| Crystal | Space group | Case | Theory | Result |
|---|---|---|---|---|
| CuZn2InSe4 | I-42m | (001) surface | DFT-r2SCAN | surface energy 0.55 J/m² |
| ZrPdIn$_{2}$ | No. 63 | - | DFT-r2SCAN | formation energy -0.48 eV per atom |
| Ti$_{2}$Ge | No. 189 | - | DFT-r2SCAN | density 5.73 g/cm³; energy above competing phases -4 meV/atom; cohesive energy 5.08 eV/atom; states at Fermi level 0.55 per eV per atom |
| MgCo16Ge7O32 | Cm | - | DFT-HSE06 | calculated band gap 1.45 eV |
| Mg$_{4}$V$_{2}$O$_{9}$ | No. 165 | (0001) facet, on: anion | r2SCAN+U | adsorption energy of H on an anion -0.81 eV |
| Ni$_{3}$RhGe$_{4}$ | No. 11 | - | DFT-r2SCAN | density 8.57 g/cm³; energy above competing phases -2 meV/atom; cohesive energy 4.71 eV/atom; states at Fermi level 0.31 per eV per atom |
| NbAl$_{31}$Bi$_{16}$Sb$_{16}$ | No. 5 | - | DFT-HSE06 | calculated band gap 1.35 eV |
| zircon-type lanthanum orthovanadate | - | - | TASK | calculated excess of the least direct gap over the band gap in TASK 0.06 eV |